DFT results

AlCu (R$\bar{3}$m, #166), (11$\bar{2}$0) face, 6.9-Å-thick slab by DFT (LDA) => electron work function 4.37 eV
C14 ZrAl2 (P63/mmc), (10-10) surface, 4.6 Å film by DFT-PBEsol => electron work function 3.90 eV
VSe (P63/mmc), (11-20) surface, 7.3 Å film by r2SCAN+rVV10 (remark: not the ground state; doubtful) => electron work function 4.42 eV
pyrite-type palladium diarsenide, (001) face, 12.2-Å-thick slab by DFT-PBEsol => electron work function 5.02 eV
Mo (Im-3m), (001) surface, 9.4 Å film by DFT-r2SCAN => electron work function 3.78 eV [lab value: work function = 4.5 eV (single crystal, (001) face, thermionic emission)]
ZrSiS (P4/nmm), (100) surface, 5.3 Å film by DFT-r2SCAN => electron work function 4.37 eV
alpha-diplatinum silicide, (100) face, 9.9-Å-thick slab by DFT-PBE => electron work function 5.20 eV [lab value: Pt2Si (I4/mmm): work function = 5.6 eV (approximate mid-value of reported values)]
tin ditelluride (SnTe$_{2}$) (Pa$\bar{3}$, #205), (001) face, 11.2-Å-thick slab by DFT-r2SCAN (remark: doubtful) => electron work function 4.12 eV